According to PBEsol, orthorhombic FeCoNi2 (#51) has a mass density of 9.120 g/cm^3, a ⟨dNN⟩ of 2.454 Å, a lattice constant a of 4.918 Å, a unit cell dimension b of 3.483 Å, a lattice parameter c of 4.936 Å and an average Co-site bond length (12 nearest neighbors) of 2.461 Å.